Task: estimate the BEEF-vdW result for hexagonal-diamond Ge (+1.5% shear strain between [0001] and [11-20]).
Answer: lowest ω_opt(Γ) (< 0 if imaginary) 63.02 cm-1

Task: estimate the DFT-PBEsol result for In₄SbBi₃ [P4̄3m, no. 215] (remark: without LO-TO splitting).
Answer: top zone-centre optical mode 158 cm-1

Task: estimate the MN15 result for GaAlPSb [P4̄m2, no. 115] (at 1.5 GPa).
Answer: computed direct gap Eg,dir 2.240 eV

Q: What does BEEF-vdW give for AuZn₅ [P6̄2m, no. 189]?
A: The density of electronic states g(E) within roughly 0.2 eV on either side of the Fermi level is 0.247 states/eV per atom.